r²SCAN+rVV10 gives a 4-layer stack of GaS in AbbA BaaB AbbA BaaB stacking (sites lettered from the bottom, anions in capitals) (remark: not checked against measurements) a projected weight of the lowest-energy conduction band state on layer 1 from the bottom of 12 %, a projected weight of the lowest-energy conduction band state on layer 2 from the bottom of 38 %, a projected weight of the lowest-energy conduction band state on layer 3 from the bottom of 38 % and a projected weight of the lowest-energy conduction band state on layer 4 from the bottom of 12 %.